DFT results

Q: What does TASK on r2SCAN geometries give for ZnO (P63mc) with P on 2.78% of the Zn sites (1.2×10²¹ cm⁻³) (periodic array of neutral dopants, at the undoped r2SCAN lattice, site symmetry m, no spin-orbit coupling) (remark: the same calculation in HSE06 missed its lab check; another form is close in energy, and other methods may prefer it)?
A: The Fermi energy EF above the valence-band maximum (VBM) is 3.182 eV, the optical band gap widening is 1.255 eV, the optical (conductivity) effective mass of electrons is 0.498 m₀ and the unscreened Drude plasma energy is 1.81 eV.

Q: What does TASK on r2SCAN geometries give for BN in the cubic F-43m structure with 1.56% of the N atoms replaced by O (1.3×10²¹ cm⁻³) (periodically repeated neutral dopants, lattice constants fixed at the undoped r2SCAN values, no SOC) (remark: the same calculation in HSE06 missed its lab check; the Fermi level is uncertain)?
A: The Fermi energy EF above the valence-band maximum (VBM) is 5.760 eV.

Task: estimate the LAK on r2SCAN geometries result for InN (P63mc) at a doping level of 2.0×10²¹ cm⁻³ (6.25% substitution of N by O) (periodically repeated neutral dopants, lattice constants fixed at the undoped r2SCAN values, no SOC) (remark: the same calculation in HSE06 missed its lab check).
Answer: Fermi energy EF above the valence-band maximum (VBM) 2.146 eV, optical band gap widening 2.058 eV, optical (conductivity) effective mass of electrons 0.556 m₀ and unscreened Drude plasma energy 2.23 eV

Q: What does HSE06 on r2SCAN geometries give for SrTiO3 in the cubic Pm-3m structure with 4.17% of the O atoms replaced by H (2.1×10²¹ cm⁻³) (periodically repeated neutral dopants, lattice constants fixed at the undoped r2SCAN values, no SOC) (remark: this method missed its lab check)?
A: The Fermi energy EF above the valence-band maximum (VBM) is 3.770 eV, the optical (conductivity) effective mass of electrons is 0.874 m₀ and the unscreened Drude plasma energy is 1.82 eV.

Q: What does LAK on r2SCAN geometries give for In2O3 (space group Ia-3) with 6.25% of the In atoms replaced by Se (1.9×10²¹ cm⁻³) (neutral dopant in a periodic supercell, site coordinated by 6 O, undoped r2SCAN lattice parameters, site symmetry 1, without SOC) (remark: the same calculation in HSE06 missed its lab check; another form is close in energy, and other methods may prefer it)?
A: The Fermi energy EF above the valence-band maximum (VBM) is 3.555 eV, the optical band gap widening is 1.665 eV, the optical (conductivity) effective mass of electrons is 0.527 m₀ and the unscreened Drude plasma energy is 2.23 eV.